* C at the Σ5 symmetric tilt grain boundary with [001] tilt axis and (310) GB plane in bcc Mo, one solute atom per 0.78 nm²: DFT (r2SCAN) (remark: only its sign was checked against measurements) effect of solute on work of separation, per solute atom, Rice-Wang (positive = cohesion-enhancing, negative = embrittling), ground-state solute site on either fracture surface -0.26 eV, change in work of separation per area, solute in the most favourable surface site on either side of the fracture -0.05 J/m^2